First-principles data

compound  symmetry  case  method  remark  result
V3C  Cmcm  (110) surface, 8.4 Å film  HISS  -  calculated bandgap energy 0.00 eV
Pt6Te7I  R3m  dopants far apart  rev-vdW-DF2  -  electronic DOS in a window of about ±0.4 eV centered on the Fermi energy 0.366 states/eV per atom
Re2W2SSe7  P1  neutral F interstitial defect, vs. pure elements, 24 atoms/cell  PET-MAD-S 1.6 (machine-learned potential)  doubtful: it includes the strain energy of another functional's geometry  E_f -1.70 eV
AlCuPtPd  Fmmm  -  DFT-PBEsol  -  bulk modulus 201 GPa
Ni5Pt6Co(010) slab  Cmmm  17.1 Å thick layer  DFT-PBEsol  -  ⟨dNN⟩ 2.575 Å; geometric slab thickness excluding atomic radii 15.11 Å; minimum nearest-neighbour distance 2.526 Å
PdF4 (palladium tetrafluoride)  Cmce  2D form, 1L nanosheet  PBEsol+DMFT  -  largest screened d-shell local moment in the paramagnetic phase 0.042 μ_B; largest instantaneous d-electron local moment 1.029 μ_B
Cu2Ba3O6(101) slab  I4/mmm  3.8 Å thick layer  DFT-r2SCAN  doubtful: it includes the strain energy of another functional's geometry  E_surf 0.79 J/m^2
Co3N  P6322  -  PBEsol+DMFT  -  largest screened d-shell local moment in the paramagnetic phase 0.519 μ_B; largest instantaneous d-electron local moment 1.555 μ_B
AuPO4  I-4  -  DFT-PBEsol  -  bulk modulus 61 GPa
Ga4Ti2La(100) slab  I4/mmm  6.8 Å thick layer  DFT-PBEsol  -  E_surf 1.51 J/m^2
GaY2La3Se4  Cm  -  PET-OMAD-S (machine-learned potential)  -  bulk modulus 63 GPa
La6P5S  C2/m  -  DFT-HSE06  doubtful: it includes the strain energy of another functional's geometry  E_f -1.94 eV per atom
ordered TiIn0.5Ga0.5(110) slab  P4/mmm  4.1 Å thick layer  r2SCAN-L  -  workfunction 4.08 eV
In2S3 (indium sulphide)  Pbam  2D form, 1L nanosheet  rVV10  -  effective mass of electrons 0.33 m0
V2ZnO4  P3m1  neutral O interstitial, 42 atoms per supercell  DFT-r2SCAN  -  largest host-atom relaxation distance 1.266 Å
PtIr3Mo2W2  Pmm2  neutral Pt-on-Mo antisite defect, vs. pure elements, 32 atoms/cell  N12  doubtful: it includes the strain energy of another functional's geometry  E_f 0.46 eV
CoPtNiAl  R3m  (11-20) surface, 4.0 Å film  DFT-PBEsol  -  E_surf 1.99 J/m^2
Hg5BeTe6  Cm  -  DFT-r2SCAN  doubtful: the gap is so narrow that the bands may be crossed or inverted  calculated Eg (direct) 0.066 eV
AsP  -  As-site Ge in a sheet, substituted fraction x = 1/24  DFT (LDA)  -  workfunction 5.38 eV
Ba2GeTe5  Cm  neutral Te interstitial, 32 atoms per supercell  vdW-DF  -  electronic DOS in a window of about ±0.4 eV centered on the Fermi energy 0.199 states/eV per atom
rock-salt HfC  Fm-3m  Bi substituting for Hf, 1 in 16  vdW-DF3-opt1  -  substitution energy E_sub 8.10 eV
Pt5Fe4Nb(101) slab  P4/mmm  10.8 Å thick layer  DFT-PBEsol  -  net spin moment 1.34 μB/atom
NaO2Cl(100) slab  C2/c  14.5 Å thick layer  DFT-HSE06  -  E_surf 0.15 J/m^2
Rh2Sr  P6_3/mmc  Rh-site Ag (site 1 of 2), 12.5% Ag substitution  DFT (LDA)  -  electronic DOS in a window of about ±0.4 eV centered on the Fermi energy 1.081 states/eV per atom